At the rev-vdW-DF2 level, Sn$_2$Ge$_2$SSe$_3$ (space group Pm) (-3% (001) biaxial strain, out-of-plane dimension fixed) shows an energy relative to the unstrained structure of 14.50 meV/atom and a ⟨σ$_∥$⟩ (tension positive) of -3.038 GPa.
According to DFT-PBEsol, GeSi$_2$O$_6$ (space group C222) (under uniaxial strain of +1.6% in the [001] direction) has an energy relative to the unstrained structure of 0.880 meV/atom and a σ (uniaxial, tension positive) of 1.232 GPa.
At the DFT-PBEsol level, GaAlO$_3$ (gallium aluminum oxide) (space group Cm) ((100) plane strained biaxially by -2.25%) shows an energy relative to the unstrained structure of 9.149 meV/atom and a ⟨σ$_∥$⟩ (tension positive) of -6.425 GPa.
According to DFT (LDA), ordered Ga$_{0.5}$Al$_{0.5}$Sb (space group R3m) ((0001) plane strained biaxially by -2%) has an energy relative to the unstrained structure of 9.872 meV/atom and a ⟨σ$_∥$⟩ (tension positive) of -2.720 GPa.
At the DFT-PBEsol level, Al5As4Sb (space group I-4m2) (+1% biaxial strain in the (001) plane) shows an energy relative to the unstrained structure of 1.435 meV/atom and a ⟨σ$_∥$⟩ (tension positive) of 0.968 GPa.
According to PET-OMat-S (machine-learned potential), 27R-SiC (space group R3m) (-2.4% uniaxial strain along [1-100], other dimensions held) has an energy relative to the unstrained structure of 9.301 meV/atom and a σ (uniaxial, tension positive) of -12.09 GPa.
According to PET-OMat-S (machine-learned potential), an atomically thin sheet of NbS$_2$ (niobium sulfide) (ε$_{biax}$ = +3% in plane) has an energy relative to the unstrained structure of 22.95 meV/atom and an average in-plane stress (tensile positive) of 3.483 N/m.
According to PBE+D3(BJ), Sn$_4$S$_3$SeTe$_4$ (space group P3m1) (+3.6% shear deformation between [11$\bar{2}$0] and [1$\bar{1}$00]) has an energy relative to the unstrained structure of 1.572 meV/atom and a shear stress of 0.505 GPa.
At the DFT-PBEsol level, BaSrZr$_2$O$_6$ (barium strontium zirconium oxide) (space group P4/mmm) ((001) plane strained biaxially by +3.6%) (remark: doubtful) shows an energy relative to the unstrained structure of 37.85 meV/atom.
At the DFT-PBEsol level, zinc-blende Si$_{0.5}$Ge$_{0.5}$ (+2.25% shear deformation between [110] and [001]) shows an energy relative to the unstrained structure of 2.348 meV/atom and a shear stress of 1.574 GPa.
At the MACE-MPA-0 (machine-learned potential) level, Cu$_2$GaAlO$_4$ (copper gallium aluminum oxide) (space group P$\bar{3}$m1) (+3.6% (10$\bar{1}$0) biaxial strain, out-of-plane dimension fixed) shows an energy relative to the unstrained structure of 32.64 meV/atom and a ⟨σ$_∥$⟩ (tension positive) of 12.13 GPa.
According to DFT-PBE, Cd3S2Se (space group P-3m1) (+1.5% biaxial strain in the (10-10) plane, other dimensions held) (remark: doubtful: it includes the strain energy of another functional's geometry) has an energy relative to the unstrained structure of -11.82 meV/atom.
At the MACE-MPA-0 (machine-learned potential) level, HfZrNbN$_3$ (hafnium zirconium niobium nitride) (space group I4mm) ((110) plane strained biaxially by -1%) shows an energy relative to the unstrained structure of 4.304 meV/atom and a ⟨σ$_∥$⟩ (tension positive) of -6.005 GPa.
According to DFT-PBEsol, Cu2S (space group Pn-3m) (-1.5% biaxial strain in the (001) plane) has an energy relative to the unstrained structure of 0.182 meV/atom and a ⟨σ$_∥$⟩ (tension positive) of -0.075 GPa.
At the PET-MAD-S 1.6 (machine-learned potential) level, Mo4IrPt3 (space group Pmm2) (-2.25% biaxial strain in the (001) plane) shows an energy relative to the unstrained structure of 26.79 meV/atom and a ⟨σ$_∥$⟩ (tension positive) of -13.34 GPa.
At the PET-MAD-S 1.6 (machine-learned potential) level, CsKY$_2$Cd$_2$N$_4$ (space group I$\bar{4}$2m) (+1.6% (001) biaxial strain, out-of-plane dimension fixed) shows an energy relative to the unstrained structure of 5.294 meV/atom and a ⟨σ$_∥$⟩ (tension positive) of 2.154 GPa.